Q: What does PBEsol give for randomly placed Zn atoms on Si sites in TiSi2 (Fddd) (2.9 per 100 lattice sites, or 4% of the Si sites)?
A: The closest Zn···Zn contact is 2.57 Å, the closest Zn···Ti contact is 2.59 Å, the closest Zn···Si contact is 2.52 Å, the closest Ti···Ti contact is 3.06 Å, the closest Ti···Si contact is 2.48 Å and the closest Si···Si contact is 2.48 Å.

Task: estimate the optB88-vdW//rev-vdW-DF2 result for the reaction AlH(EtCp)* → AlH* + (EtCp)* on Al-terminated Ni2Al3(10-11) (remark: the same calculation in rev-vdW-DF2 missed its lab check).
Answer: activation barrier relative to the adsorbed reactant 0.39 eV

Task: estimate the r2SCAN result for Na diffusion by exchange with a vacancy in Ta$_{2}$N (P$\bar{3}$1m) (on the Ta sublattice, in a pair with one Ta vacancy) (remark: not checked against measurements; activation energies built on it missed their lab check).
Answer: activation energy for migration within the (001) plane 4.11 eV, upper bound on the barrier to 3D long-range migration, E$_{m}$ 4.59 eV and highest transition-state energy among the impurity hops, referenced to the ground-state impurity–vacancy complex 1.65 eV

Q: What does PBEsol on HSE06 geometries give for the ($\mathrm{C_{O}}$–$\mathrm{In_{Hf}}$) defect complex in monoclinic HfO$_{2}$ (P2$_{1}$/c) (charge 0, spin 1/2, on the O site with 3 Hf at a mean 2.08 Å, about C1 symmetry, nucleus: In with 5 O at 2.05 to 2.42 Å and 1 C at 2.10 Å, part of the defect, 2.1 Å from the atom with the most spin)?
A: The C$_{Q}$(¹¹⁵In) is -455 MHz and the site spin magnetisation (Voronoi-cell integration) is 0.000 electrons.

Q: What does PBEsol ΔSCF on r2SCAN+rVV10 geometries give for an N atom (bonded to 2 C and Si; one of 2 alike) of intact adsorbed SiH(NMe2)3 on dehydrated a-SiO$_{2}$ surface carrying free OH groups (1.4 per nm²) alongside strained, exposed Si atoms (coverage 0.69 × 10¹⁴ cm⁻²) (remark: not checked against measurements; one small patch, and a learned potential made the glass; the surface is metastable, as it has a lower form; at best metastable, as a reacted form is lower)?
A: The N 1s core-level shift relative to N bonded to 2 C and Si in gas-phase SiH(NMe2)3 is 0.91 eV.

Q: What does LDA give for monoclinic (P21/c) ZrO2 with Sc on 12.5% of the cation sites and compensating vacancies on 3.12% of the O sites (clamped to the polar phase's (001) plane at 0% biaxial strain, in its own lowest orientation, one quasi-random Zr28Sc4O62 cell) (remark: not checked against measurements)?
A: The shortest pseudocubic lattice parameter is 5.025 Å, the intermediate edge length of the pseudocubic cell is 5.148 Å and the longest pseudocubic lattice parameter is 5.262 Å.

Task: estimate the r2SCAN result for an In atom (with a share of the trapped electrons; neighbours O at 2.11, 2.32, 2.35, 2.39 and 2.44 Å; nearest metal In at 2.86 Å; 2.84 Å from the defect) at interstitial H (charge -1; as a hydroxyl; nearest metals Ga at 2.5 Å, Ga at 2.5 Å, Ga at 2.5 Å, Ga at 2.6 Å and In at 2.8 Å) in amorphous InGaO_x (In/Ga = 1/2) (remark: not checked against measurements; a learned potential made the glass; metals trap two of the electrons, and in HSE06 such forms are almost never as stable as charge +1; includes a lasting rearrangement of the glass; without the cell's charged background, about 0.2 eV higher per unit of positive charge; with the core hole its sign may differ).
Answer: initial-state indium 1s core-electron binding energy minus its mean value in the film without defects 0.39 eV and initial-state ΔBE(In 1s) vs. the same atom without the defect 0.20 eV

Task: estimate the r2SCAN result for an O atom (bonded to 1 Ga and 2 Zn; 3.76 Å from the defect) at an O vacancy (charge +2; the missing O was bonded to 4 Zn; nearest metals Zn at 1.9 Å, Zn at 2.0 Å, Zn at 2.3 Å, Zn at 2.4 Å and Ga at 2.9 Å) in amorphous GaZnO_x (Ga/Zn = 1/5) (remark: not checked against measurements; a learned potential made the glass; without the cell's charged background, about 0.2 eV higher per unit of positive charge; with the core hole its sign may differ).
Answer: initial-state oxygen 1s core-electron binding energy minus its mean value in the film without defects -0.34 eV and initial-state ΔBE(O 1s) vs. the same atom without the defect 0.01 eV

Q: What does transition-state theory on RPBE//r2SCAN+rVV10 give for the etch step CH3Cl(g) → CH3 (on 1 O) + Cl (on 1 W) (CH3Cl breaking its C-Cl bond) on bare m-WO$_{3}$(001) surface (cell area 1.08 nm²) (remark: not checked against measurements)?
A: The lg(r/s⁻¹) per free surface site at 25 °C, starting from the gas at a pressure of 1 Torr is -35.5.

Task: estimate the DD-PBE0 on HSE06 geometries result for $\mathrm{Co_{Ge}}$ in diamond-cubic Ge (at the measured lattice, charge 0, spin 1/2, about C3v symmetry, nucleus: Ge with 4 Ge at 2.44 to 2.46 Å, 3.99 Å from the atom with the most spin, mean of 3 alike) (remark: may be spin-contaminated).
Answer: site spin magnetisation (Voronoi-cell integration) 0.005 electrons

Q: What does transition-state theory on ωB97M-V//r2SCAN+rVV10 give for the reaction O-H* + TiBr4 → O-TiBr3* + HBr (first ligand exchange) on hydroxylated anatase TiO$_{2}$(001) surface with a terminal OH density of 4.7 nm⁻² (surface supercell of 1.28 nm²) (remark: r2SCAN+rVV10 missed its lab check on barriers; a lower path may exist)?
A: The log rate (base 10, s⁻¹ per free site) with the gas at 1 Torr as the initial state, at 200 °C is 1.8, the log rate (base 10, s⁻¹ per free site) with the gas at 1 Torr as the initial state, at 300 °C is 1.5 and the log rate (base 10, s⁻¹ per free site) with the gas at 1 Torr as the initial state, at 400 °C is 1.4.

Task: estimate the r2SCAN result for B on C's site next to Mg on C's site in C (Fd-3m) (charge +1, C3v symmetry, atom: the defect's B, with 3 C and 1 Mg as neighbours).
Answer: on-site IFC along the stiffest principal axis (rest of the lattice fixed) 40.5 eV/Å², intermediate principal value of the onsite force-constant tensor Φ$_{ii}$ (all other atoms clamped) 40.2 eV/Å² and on-site force constant along the softest direction (all other atoms fixed) 34.9 eV/Å²

Q: What does rev-vdW-DF2 give for adsorbed SiH$_{3}$Cl on tetragonal WSi$_{2}$(112) (Si termination, 12.1 F/nm² preadsorbed) (A = 1.24 nm²) (remark: the surface itself rearranges; an adsorbed state may be short-lived; the layer has a lower arrangement that the search missed; the search may have missed a lower arrangement of the layer; may include a further rebuilding of the surface)?
A: The q$_{ads}$ (Bader) is 0.04 e, the adsorption-induced work function change is -0.32 eV and the upper end of the adsorbate's harmonic vibrational spectrum is 2212 cm-1.

Q: What does r2SCAN give for the ($\mathrm{C_{B}}$–$\mathrm{Si_{B}}$) defect complex in c-BN (charge state 0)?
A: The QTAIM charge of a single N atom 1.3 Å away from the defect centre is -1.88 e, the mean Bader charge on the 2 N atoms in the lower-valued of 2 groups at 2.0 Å from the defect centre is -2.26 e, the mean Bader charge on the 2 N atoms in the higher-valued of 2 groups at 2.0 Å from the defect centre is -1.84 e, the q$_{Bader}$(B) averaged over 2 atoms 2.1 Å from the defect center is 2.21 e, the QTAIM charge of a single N atom 2.5 Å away from the defect centre is -2.19 e and the QTAIM charge of a single N atom 2.6 Å away from the defect centre is -2.24 e.

Task: estimate the r2SCAN+rVV10//rev-vdW-DF2 result for the reaction Al(N(CH3)2)3* → Al(N(CH3)2)2* + N(CH3)2* on Al-terminated RuAl(100) precovered with 2.5 (Cp) per nm² (A = 1.61 nm²) (remark: the same calculation in rev-vdW-DF2 missed its lab check on clean surfaces' barriers).
Answer: activation barrier relative to the adsorbed reactant 1.03 eV

Q: What does r2SCAN give for the ($\mathrm{P_{Si}}$–$\mathrm{V_{Si}}$) defect complex in zircon-type ZrSiO$_{4}$ (lowest formation energy configuration for each q) (remark: not checked against measurements)?
A: The relaxation volume in charge state -3 with the Fermi level at the valence band maximum is 10.7 Å³, the relaxation volume in charge state -3 with the Fermi level at the conduction band minimum is -2.5 Å³, the sensitivity of the defect formation energy to biaxial tensile strain in the (001) plane, charge state -3, electron chemical potential at the VBM is -150 meV/%, the lowest slope of formation energy vs. tensile strain among defect orientations, uniaxial stress along [100], charge -3, Fermi level at the valence band maximum is -73 meV/% and the maximum strain derivative of the defect formation energy over orientations, uniaxial tension along [100], charge state -3, Fermi level at the VBM is -70 meV/%.